HSE12s run on Zr3CoSi3 (space group C2/m), Ta substituting for Zr (7-fold site), 1 in 18 finished: near-Fermi-level density of states (DOS, window half-width ≈ 0.4 eV) = 0.371 states/eV per atom
GGA-PBEsol run on TaNb2Mo3 (space group Cmm2, #35) finished: lowest Γ-point phonon frequency excluding acoustic modes (imaginary reported as negative) = 65.92 cm⁻¹
HSE06 hybrid DFT run on PdCu4 (space group C2/m), (010) surface, 5.5 Å film (remark: doubtful: the k-mesh, or the interpolation on it, may be too coarse) finished: E_vac − EF = 4.41 eV
PBEsol+DMFT run on Ni3Sb2As2 (space group P21/c) finished: maximum long-time d-shell magnetic moment in the paramagnetic phase = 0.047 μB, maximum short-time (τ = 0) d-shell moment = 1.001 μB, m*/m_band = 1.151
r2SCAN+rVV10 run on AgCu2PS4 (space group Pmn21, #31), Mn dopant on a Cu site (Mn_{Cu}), 1-in-8 replacement finished: total magnetic moment per cell = 4 μB, maximum spin magnetic moment on a single atom = 3.983 μB
r2SCAN meta-GGA run on Np2Pd2In (space group P4/mbm, #127) (remark: not the ground state) finished: ΔEf = -0.62 eV per atom
HSE06 hybrid DFT run on BaH2At (space group Cm), Te substituting for At (22-fold site), 1 in 8 finished: calculated largest energy gap near the Fermi level = 2.956 eV, calculated gap between the highest occupied and lowest unoccupied levels = 0.000 eV
r2SCAN meta-GGA run on CuSn2Sb3 (space group Cc), Ga substituting for Sn (site 2 of 2), 1 in 12 finished: cell parameter a = 7.729 Å, lattice parameter b = 13.38 Å, c lattice constant = 7.701 Å, ⟨dNN⟩ (dopant site, 4-fold coordination) = 2.690 Å, lattice volume change on a per-atom basis = -1.444 %
HSE06 hybrid DFT run on CaMg5Ag2(010) slab (space group Immm, #71), slab thickness = 8.7 Å (remark: doubtful: it includes the strain energy of another functional's geometry) finished: surface formation energy = 0.74 J/m^2
r2SCAN meta-GGA run on Hf3ZrSi8 (space group Cm) finished: ΔEf = -0.59 eV per atom
PBEsol+D3(BJ) run on SnSiO4 (space group P63, #173) finished: directionally averaged hole effective mass (harmonic mean) = 2.560 m_e
r2SCAN meta-GGA run on zinc-blende beryllia(110) slab, slab thickness = 8.1 Å finished: surface formation energy = 1.66 J/m^2
MACE-MPA-0+D3(BJ) (machine-learned potential) run on Ga3Al3As2Sb4 (space group Pmm2), C substituting for As, 1 in 8 finished: energy of substitution = 2.12 eV
GGA-PBEsol run on MnPd2Ga (space group I4/mmm, #139), neutral Pd-on-Mn antisite (Pd_{Mn}), periodic cell with 32 atoms finished: near-Fermi-level density of states (DOS, window half-width ≈ 0.4 eV) = 0.418 states/eV per atom, spin polarization near EF = -25.26 %, total magnetic moment per cell = 28.68 μB, maximum spin magnetic moment on a single atom = 3.751 μB
HSE06 hybrid DFT run on Sc3ZnGa2 (space group P4/mmm), neutral Ga vacancy, 24-atom cell, from the pure elements (remark: doubtful: it includes the strain energy of another functional's geometry) finished: E_form = 1.50 eV
DFT-LDA run on Au3InGaSb(001) slab (space group P21/m, #11), slab thickness = 8.1 Å (remark: doubtful: it includes the strain energy of another functional's geometry) finished: surface formation energy = 0.76 J/m^2
r2SCAN meta-GGA run on NaSrBi, (10-10) thin film, around 7 Å in thickness, indices relative to the ordered structure's axes, outermost Sr exchanged for Ba finished: electron affinity χ = 2.16 eV
GGA-PBEsol run on CuGe2P3 (space group Imm2, #44), neutral interstitial O atom (O_{i}), periodic cell with 30 atoms finished: near-Fermi-level density of states (DOS, window half-width ≈ 0.4 eV) = 0.114 states/eV per atom
r2SCAN+D3(BJ)-ATM run on CdSnZnO3 (space group P21/m), neutral Cd-on-Sn antisite, 24-atom cell, from the pure elements finished: E_form = 1.37 eV
r2SCAN+rVV10 run on Zr2Co2Al (space group P4/mbm) finished: near-Fermi-level density of states (DOS, window half-width ≈ 0.2 eV) = 0.916 states/eV per atom
r2SCAN meta-GGA run on In5N2PAs2 (space group Cm, #8), Sb dopant on an As site (Sb_{As}), 1-in-6 replacement finished: energy of substitution = 0.85 eV
GGA-PBEsol run on Pd2AgSn4 (space group R-3m, #166) finished: Hill-averaged shear modulus GH = 25.45 GPa, VRH Young's modulus = 69.73 GPa, C11 = 113.8 GPa, C12 = 78.45 GPa, C13 = 69.33 GPa, C33 = 144.0 GPa
r2SCAN meta-GGA run on GaAl4PAs4 (space group P1), Sb substituting for As (site 4 of 4), 1 in 12 finished: energy of substitution = 1.01 eV
r2SCAN+SOC run on SrPtGa3 (space group I4mm), (100) surface, 13.1 Å film (remark: doubtful: it includes the strain energy of another functional's geometry) finished: surface formation energy = 0.98 J/m^2